Calculated properties

crystal  space group  system  functional  remark  result
subsurface interstitial H under the Ru/Si-terminated CsCl-type RuSi(110) surface  -  most favorable subsurface site in the 2.15–4.3 Å depth range for the most weakly adsorbed atom at a coverage of 9.6 H atoms per nm² (7 per supercell), the rest left on the surface  rev-vdW-DF2  this method missed its lab check on pure metals  energy referenced to hydrogen adsorbed on the surface 1.67 eV
gaseous GeCl4(NH3)  -  name: amminetetrachlorogermanium  binary-encounter-Bethe (BEB) theory on Hartree-Fock orbitals with an ωB97M-V threshold  not checked against measurements  total EI cross section (12 eV) 0.302 Å²; total EI cross section (15 eV) 2.21 Å²; total EI cross section (20 eV) 6.46 Å²; total EI cross section (30 eV) 12.4 Å²; total EI cross section (50 eV) 17.2 Å²; total EI cross section (70 eV) 18.0 Å²
CHFCl + Br channel of gas-phase CHFClBr dissociation  -  -  CCSD(T)//ωB97X-D3(BJ)  not checked against measurements  ΔE_diss(0 K) 2.73 eV
Li + Mo system (two neutral atoms in free space)  -  classical trajectories on the repulsive branch of the lowest potential curve found, at the stated c.m. energy  scalar-relativistic r2SCAN  not checked against measurements  momentum-transfer cross section at 100 eV 1.98 Å²; momentum-transfer cross section at 300 eV 1.02 Å²; momentum-transfer cross section at 1000 eV 0.441 Å²; momentum-transfer cross section at 3000 eV 0.167 Å²
bare W(110)  -  surface W atom (bonded to H and 10 W, and to C of the adsorbate; level with the adsorbate-free surface's top heavy atom) beside intact adsorbed acetylacetone (enol), coverage 0.88 per nm²  r2SCAN on r2SCAN+rVV10 geometries  -  Bader atomic charge q(W) in the electronic ground state 0.08 e; Bader charge on core-ionised W, counting the hole's positive charge -0.50 e
InGaZnO4  P2/m  F-Li pair (F_O–Li_Zn), Ga and Zn ordered in rows, charge +1, spin 1/2, on the O site with 3 In and 1 Zn at a mean 2.12 Å, about Cs symmetry, nucleus: O with 2 Ga at 1.97 Å and 1 Li at 2.13 Å, with the most spin  r2SCAN on HSE06 geometries  in a test radical the isotropic part was over 25% off the all-electron value  isotropic ¹⁷O HFCC -75.9 MHz; anisotropic ¹⁷O hyperfine coupling constant b (A∥ = a + 2b) -93.9 MHz
NO adsorbate on hydroxylated rutile SnO2(110) with surface densities of 4.7 nm⁻² terminal OH and 4.7 nm⁻² bridging OH  -  non-dissociative adsorption, θ = 0.78 nm⁻²  r2SCAN+rVV10  the gap nearly closes, so it's sensitive to the cell and method  deformation energy of the substrate 0.02 eV; deformation energy of the adsorbate 0.00 eV; interaction energy between the distorted adsorbate and distorted surface -0.24 eV; E_ads,nl (nonlocal dispersion part of the adsorption energy) -0.11 eV; ΔE_ZPE on adsorption 0.02 eV; highest-frequency harmonic mode of the adsorbate 1846 1/cm
gas-phase dissociative electron attachment e⁻ + TiEt → Ti + C2H5⁻  -  -  ωB97M-V//ωB97X-D3(BJ)  not checked against measurements; a ground state's spin is unsure  thermochemical threshold Eth(0 K) 2.06 eV
perovskite (SrTiO3)_8 containing 5 substitutional Zr at Ti positions  -  single stress-free SQS cell, P1, axes apc ≤ bpc ≤ cpc  PBEsol on r2SCAN+rVV10 geometries  not checked against measurements  mean Z*aa(Zr) 6.07 e; average Z*bb(Zr) 6.07 e; site-averaged BEC of Zr along c 6.27 e; mean Z*aa(O) -2.84 e; average Z*bb(O) -2.85 e; site-averaged BEC of O along c -2.93 e
the gas-phase dissociative ionization e⁻ + HfCpH2 → HfH2 + Cp⁺ + 2 e⁻  -  -  ωB97M-V//ωB97X-D3(BJ)  not checked against measurements; spin-contaminated  thermochemical threshold Eth(0 K) 13.07 eV
amorphous SrTiO3  -  reaction Ti-O + H2O → Ti-OH + H-O of one molecule with one Ti-O bond, at one 1.76 Å bond picked for a low transition state, with the attacked Ti bonded to 5 O, and the leaving O to 1 Ti and 2 Sr at angles of 96° and 141° to the bond, at the transition state  r2SCAN+rVV10  a learned potential made the glass; other bonds change too; the attacked bond doesn't fully break  net atomic charge on the attacked Ti (Bader) 2.24 e; net Bader charge on the departing O -1.27 e; Bader charge of the molecule-derived O -1.39 e; q_Bader(transferred H) 0.62 e
gaseous Mo(CO)2(CNMe)⁻  -  doublet, anion of: dicarbonyl(methyl isocyanide)molybdenum  ωB97X-D3(BJ)  -  zero-point vibrational energy 1.744 eV